CH3CH(CH3)OH* → CH3CH(CH3)O* + H* step on ruthenium(0001) carrying 1.9 preadsorbed 1,3-cyclohexadiene (chd) molecules per nm², 1.59 nm² cell, chd: 1,3-cyclohexadiene by optB88-vdW//rev-vdW-DF2 (remark: the same calculation in rev-vdW-DF2 missed its lab check on clean surfaces' barriers; the clean surface's cell may differ in width) → energy of the transition state less that on the clean surface, both relative to the gas -0.12 eV
Langmuir–Hinshelwood step Mo(CH2CHCH2)4* + O* → Mo(CH2CHCH2)3* + CH2CH(CH2)O* on the (110) surface of Mo precovered with 9.1 O per nm², surface cell area 1.75 nm² by RPBE//rev-vdW-DF2 (remark: the barrier may be far too high, as the path may not begin at the reactant's lowest pose; the path's real top is probably higher; only an estimate, as no saddle converged; it binds differently on the clean surface; the clean surface's cell may differ in width; the clean surface's value is doubtful) → energy of the transition state less that on the clean surface, both relative to the gas 1.95 eV
CH3OH* → CH3O* + H* on acac-precovered Rh(111) (1.3 acac/nm²), 1.57 nm² cell, acac: acetylacetonate by optB88-vdW//rev-vdW-DF2 (remark: the same calculation in rev-vdW-DF2 missed its lab check on clean surfaces' barriers; the clean surface's cell may differ in width) → energy of the transition state less that on the clean surface, both relative to the gas -0.08 eV
reaction Ni(iPr-amd)2* → Ni(CH3CH(CH3)NC(CH2)NCH(CH3)CH3)(iPr-amd)* + H* on Ni/Si-terminated NiSi(111) precovered with 7.8 Ni per nm², 1.54 nm² cell, iPr-amd: N,N'-diisopropylacetamidinate by RPBE//rev-vdW-DF2 (remark: the surface itself rearranges; close to its periodic image, so may depend on the cell's size; the clean surface was searched harder than the layer; it binds differently on the clean surface) → energy of the transition state less that on the clean surface, both relative to the gas -0.96 eV
reaction Ir(MeCp)(cod)* → Ir(MeCp)* + cod* on Ir(111) precovered with 1.2 (MeCp) per nm², 1.61 nm² cell, cod: 1,5-cyclooctadiene by RPBE//rev-vdW-DF2 (remark: a lower path, on which other bonds change too, may exist; DFT didn't follow the whole path; it binds differently on the clean surface; the clean surface's value is doubtful) → energy of the transition state less that on the clean surface, both relative to the gas 0.88 eV